First-principles data

triclinic SrCaSb4 (P-1) / PET-OMat-S (machine-learned potential) / G_Hill: 16.85 GPa / Young's modulus (Voigt–Reuss–Hill average): 42.56 GPa / highest Γ-point phonon frequency of the simulation cell: 157.9 cm^-1 / excess enthalpy over a mechanical mixture of P21/m SrSb2 and P21/m CaSb2: 8.925 meV atom⁻¹ / ν_H: 0.263 / longitudinal sound velocity v_l (polycrystalline): 3.087 km/s